| Formula | Symmetry | System | Functional | Remark | Result | measured |
|---|---|---|---|---|---|---|
| NbFe2Pd8 | C2/m | - | DFT (PBEsol) | - | density of states within about 0.4 eV of the Fermi level 0.794 states/eV per atom; spin polarisation near the Fermi level -36.62 %; largest spin moment on one atom 3.110 μB | - |
| Hf4TiNbN6 | P3m1 | +3.6% shear strain between [0001] and [1-100] | DFT (LDA) | - | density of states within about 0.4 eV of the Fermi level 0.339 states/eV per atom; energy relative to the unstrained cell 10.33 meV/atom; shear stress 8.614 GPa | - |
| Y2C3 | I-43d | P = 4 GPa | DFT (PBEsol) | - | density of states within about 0.4 eV of the Fermi level 0.355 states/eV per atom | - |
| ZrScZn4 | P63mc | at the lattice parameters of ScAgZn4 | DFT (PBEsol) | - | density of states within about 0.4 eV of the Fermi level 0.944 states/eV per atom; shear modulus (Hill average) 63.53 GPa; Young's modulus (Hill average) 163.1 GPa; elastic constant C11 224.7 GPa; elastic constant C12 96.90 GPa; elastic constant C13 78.96 GPa | - |
| PbCu2O3 | Pmmn | - | hybrid DFT (HSE06) | - | density of states within about 0.4 eV of the Fermi level 0.198 states/eV per atom | - |
| CrAu6In | P4/mmm | spins antiparallel between neighbouring (110) planes | r2SCAN-L | - | density of states within about 0.4 eV of the Fermi level 0.373 states/eV per atom; largest spin moment on one atom 3.887 μB | - |
| TaMoCo4 | P-3m1 | - | rMGGAC | - | density of states within about 0.4 eV of the Fermi level 1.059 states/eV per atom; spin polarisation near the Fermi level -25.65 %; largest spin moment on one atom 1.919 μB | - |
| Ti2Pt3S3Se7 | P3m1 | - | DFT (LDA) | - | density of states within about 0.4 eV of the Fermi level 0.291 states/eV per atom | - |
| UGa3 | Pm-3m | - | HISS | - | density of states within about 0.4 eV of the Fermi level 0.276 states/eV per atom; largest spin moment on one atom 2.407 μB | ordered moment = 0.72 μB (Cu3Au type, for U, 4.2 K, neutron diffraction) |
| NbWZr2S8 | P3m1 | P = 1 GPa | SCAN+rVV10 | - | density of states within about 0.4 eV of the Fermi level 0.316 states/eV per atom | - |
| Zr6C2O | P42/mnm | - | hybrid DFT (HSE06) | - | density of states within about 0.4 eV of the Fermi level 0.416 states/eV per atom | - |
| Ba3SrFe2O6 | C2 | - | DFT (PBEsol) | - | density of states within about 0.4 eV of the Fermi level 0.416 states/eV per atom; spin polarisation near the Fermi level -71.82 %; largest spin moment on one atom 2.652 μB | - |
| CsRbF4 | Cmmm | - | MS-B86bl | - | density of states within about 0.4 eV of the Fermi level 0.728 states/eV per atom | - |
| Mn3FeCo2Ni6 | Pmm2 | - | DFT (r2SCAN) | doubtful: the cell isn't fully relaxed | density of states within about 0.4 eV of the Fermi level 0.588 states/eV per atom; spin polarisation near the Fermi level -49.39 %; largest spin moment on one atom 3.629 μB | - |
| LaNiNb2O7Cl | P4/mmm | - | DFT (PBEsol) | - | density of states within about 0.4 eV of the Fermi level 0.268 states/eV per atom; spin polarisation near the Fermi level -34.50 %; largest spin moment on one atom 0.473 μB | - |
| La4BiAs2Te | P-1 | - | TASK | - | density of states within about 0.4 eV of the Fermi level 0.293 states/eV per atom | - |
| TiW2AlC2 | P63/mmc | - | SCAN+rVV10 | - | density of states within about 0.4 eV of the Fermi level 0.408 states/eV per atom | - |
| V2GaS4 | I41/amd | uniaxial strain ∥ [110]: -1% | DFT (r2SCAN) | - | density of states within about 0.4 eV of the Fermi level 0.413 states/eV per atom; largest spin moment on one atom 2.055 μB; energy relative to the unstrained cell 0.491 meV/atom; uniaxial stress, positive in tension -0.942 GPa | - |
| L12 FePd3 | Pm-3m | spins antiparallel between neighbouring (110) planes | DFT (LDA) | - | density of states within about 0.4 eV of the Fermi level 1.090 states/eV per atom; largest spin moment on one atom 3.230 μB | FePd3 (Cu3Au type, Pm-3m): ordered moment = 3.1 μB (for Fe, atomically ordered, neutron diffraction) |
| TiZrN2 | C2/m | uniaxial strain ∥ [010]: -0.8% | DFT (PBEsol) | - | density of states within about 0.4 eV of the Fermi level 0.382 states/eV per atom; energy relative to the unstrained cell 0.852 meV/atom; uniaxial stress, positive in tension -3.136 GPa | - |
| Ga5BP4Sb2 | Pmm2 | - | DFT (PBEsol) | - | density of states within about 0.4 eV of the Fermi level 0.082 states/eV per atom | - |
| Pd3Ni3Ag2AuSn6 | R3 | - | DFT (PBEsol) | - | density of states within about 0.4 eV of the Fermi level 0.357 states/eV per atom | - |
| PtAlO4 | I41md | - | DFT (r2SCAN) | - | density of states within about 0.4 eV of the Fermi level 0.445 states/eV per atom | - |
| Ta3NbFe4Co4Ga4 | P-43m | P = 6 GPa | DFT (r2SCAN) | - | density of states within about 0.4 eV of the Fermi level 0.463 states/eV per atom; spin polarisation near the Fermi level 76.83 %; largest spin moment on one atom 0.691 μB | - |